DFT results

With r²SCAN+rVV10//rev-vdW-DF2, we obtain for Rh(CH2CHCHCH2)Cp adsorbed on Rh(111) (remark: the same calculation in rev-vdW-DF2 missed its lab check; some starts fell apart, so it may be short-lived; the slab's lower magnetic state isn't used) a formation energy (against Rh(CH2CHCHCH2)Cp(g)) of -3.29 eV and an E_form (ref. Rh(s), CH₄(g), H₂(g)) of 8.83 eV.
With PBEsol + Kubo-Greenwood, we obtain for randomly distributed O interstitials in niobium trialuminide (Al₃Nb) (I4/mmm, no. 139) (3.1 point defects per 100 sites of the D0₂₂ lattice, atomic motion neglected, mean over crystal directions) (remark: not checked against measurements; over 15% unsure, as the sampled cells differ; the extrapolation to zero broadening is over 20% unsure; the cells have too few levels near the Fermi level for a sure extrapolation; may be somewhat high, as the method gives the perfect crystal a resistivity too; the host has few or slow carriers, so it may be off severalfold) a ρ_res of 226 μΩ cm and a ρ_res/c (c = defect concentration) of 72 μΩ cm per % of sites.
With LAK on r²SCAN geometries, we obtain for a Zn atom (bonded to 4 O; 3.41 Å from the defect) at interstitial H (charge -1; as a hydroxyl; nearest metals Zn at 2.4 Å, Ga at 2.7 Å, In at 2.8 Å, In at 2.9 Å and Zn at 3.3 Å) in glassy InGaZnO₄ (remark: such values missed their lab check; a learned potential made the glass; metals trap two of the electrons, and in HSE06 such forms are almost never as stable as charge +1; includes a lasting rearrangement of the glass) a QCC C_Q for Zn-67 of -15.4 MHz.
With B3LYP-D4/C-PCM with 12 explicit outer waters, we obtain for FeF(OH)(H₂O)₄⁺ (aq) (octahedrally coordinated, sextet spin state) a mean length of the Fe–F bonds of 1.902 angstrom, an average Fe–OH bond length of 1.908 angstrom, an average Fe–OH₂ bond length of 2.116 angstrom, a number of solute–H···OH₂ hydrogen bonds to the outer waters of 9 and a number of H-bonds accepted by the solute from the outer waters of 3.
With RPBE//rev-vdW-DF2, we obtain for ring-opening reaction of cyclo[CH(O)CHCHCHCH]* to adsorbed CHCHCHCHCHO over Co(0001) (remark: not checked against measurements) a reaction energy for separately adsorbed reactants and products of -0.14 eV.
With LDA, we obtain for wurtzite Al₀.₆₇Sc₀.₃₃N co-doped with 2.08% C and 2.08% O on the anion sublattice (fully relaxed, single Al₃₂Sc₁₆CN₄₆O SQS) a c-axis longitudinal speed of sound under open-circuit conditions of 8.53 km s⁻¹.
Calculations on gaseous HfCl3(OEt) (name: trichloro(ethoxo)hafnium) with ωB97M-V//ωB97X-D3(BJ) yield a proportion of O 2p character in the vertically ionised molecular orbital of 49 %, a proportion of Cl 3p character in the vertically ionised molecular orbital of 24 %, a proportion of H 1s character in the vertically ionised molecular orbital of 15 %, a proportion of C 2p character in the vertically ionised molecular orbital of 9 % and a r_rms (ionized orbital, vertical ionization) of 2.1 angstrom.
With PBE0-D3(BJ)/SMD//B3LYP-D4, we obtain for H₃PO₄-mediated Al–Sb bond scission in the AlSb model cluster Al(OH)₂(H₂O)-SbH₂ in water (3 additional explicit water molecules, 1 M etchant, pathway in which the metal first binds the incoming group) (remark: this method missed its lab check; the change with temperature is unreliable; the metal has fewer neighbors than in many solids, so may react far more easily than its film; the metal may hold too few waters; ωB97M-V's barriers on metals are below measured ones) a log10 of the pseudo-first-order Eyring rate constant per bond in s⁻¹ at 80 °C and 1 mol/L etchant of 6.8 and a log10 of the pseudo-first-order Eyring rate constant per bond in s⁻¹ at 160 °C and 1 mol/L etchant of 7.8.
With HSE06 ΔSCF on r²SCAN geometries, we obtain for P on Si's site next to interstitial O in alpha-quartz SiO2 (P3221) (charge -1, atom: O with 1 P at 1.58 Å and 1 Si at 1.84 Å, part of the defect) (remark: such values missed their lab check) a change in oxygen 1s binding energy from its perfect-crystal value of -2.24 eV.
Calculations on scission of Al(C₂H₅)₂Cl* into Al(C₂H₅)₂* and Cl* on γ-TiAl(110) terminated by Al with RPBE//rev-vdW-DF2 (remark: a reactant or product has no intact minimum) yield a forward barrier Ea,fwd, referenced to the adsorbed reactant of 0.24 eV and a transition-state energy relative to the gas-phase reactant of -0.21 eV.
With r²SCAN, we obtain for a Ga atom (bonded to 4 O; 3.31 Å from the defect) at interstitial H (charge -1; as H on metal; nearest metals Ga at 1.5 Å, Ga at 2.7 Å, In at 2.8 Å, Ga at 3.0 Å and Ga at 3.0 Å) in amorphous In-Ga-Zn oxide (In:Ga:Zn = 1:2:1) (remark: not checked against measurements; a learned potential made the glass; usually not the lowest form at this charge; includes a lasting rearrangement of the glass; without the cell's charged background, about 0.2 eV higher per unit of positive charge; with the core hole its sign may differ) an initial-state Ga 1s core-level binding energy shift relative to the Ga average in the defect-free film of 0.15 eV and an initial-state gallium 1s core-electron binding energy minus that of the same atom without the defect of -0.01 eV.
Calculations on an O atom (bonded to 1 Si at 1.77 Å and 3 Al at 1.94 to 2.21 Å; 1.6 Å into the amorphous Al2O3 from the interface) in a stack of non-crystalline Al₂O₃ layer over a non-crystalline Si₃N₄ underlayer with PBEsol ΔSCF on HSE06 geometries (remark: atoms' shifts narrowly missed their lab check; one small model of the interface) yield an O 1s binding energy shift relative to the average inside the amorphous Al₂O₃ of 0.69 eV, an initial-state O 1s CLS (vs. a-Al₂O₃ interior average) of 1.16 eV and a final-state (relaxation) component of the O 1s chemical shift referenced to the mean peak position inside the amorphous Al₂O₃ of -0.47 eV.
Calculations on a Tc-on-Si substitution in 4H-carborundum (P6₃mc, no. 186) (at a hexagonal (h) Si lattice site, total spin moment 1 μB in the 0 charge state and 0 μB in the -1 charge state) with HISS (remark: this method missed its lab check) yield a transition level ε(0/-1) measured from the VBM of 2.75 eV and a transition level ε(0/-1) measured down from the CBM of 0.93 eV.
With LC-ωPBE-D3(BJ)/SMD//B3LYP-D4, we obtain for the wet-etch step in which H₃PO₄ and H₃O⁺ in water jointly break the Si-O bond of the SiO₂ cluster model Si(OH)₂F-OSiH₃ (3 additional explicit water molecules, 1 M preassociated etchant, associative pathway) (remark: this method missed its lab check) a reactant-complex free energy at 25 °C, referenced to the free reactants of 22.3 kJ mol⁻¹, an activation free energy from the separated reactants to the first transition state (Si–O bond formation) at 25 °C of 40.2 kJ mol⁻¹, a free energy of intermediate 1 (adduct) at 25 °C with respect to the separated reactants of 20.1 kJ mol⁻¹, a free energy of intermediate 2 (an adduct) with respect to the isolated reactants at 25 °C of 59.7 kJ mol⁻¹ and a G(product complex) − G(separated reactants) at 25 °C of 28.0 kJ mol⁻¹.
With HSE06 (relaxed in HSE06), we obtain for Cl_O in amorphous In-Ga oxide (In:Ga = 3:1) (fourfold O site in the pristine host with Ga at 1.93 Å and In at 2.14, 2.16 and 2.27 Å, EF = EC, ½Cl₂ and ½O₂ as references) (remark: a learned potential made the glass; not checked against measurements; one site in one model) a charged-state formation energy (q = +1) of 2.28 eV.
With PBE0-D3(BJ)/SMD//B3LYP-D4 with 12 explicit outer waters, we obtain for aqueous complex formation ([Cu(H₂O)₆]^2+ + C₆H₄N₃^- = [Cu(C₆H₄N₃)(H₂O)₄]^+ + 2 H₂O) (ligand, in any protonation state: benzotriazole) (remark: the same calculation in ωB97M-V/SMD missed its lab check; the method's mean absolute error on like measurements is 2.2 log units) a decadic logarithm of the complexation constant at 25 °C of 8.6.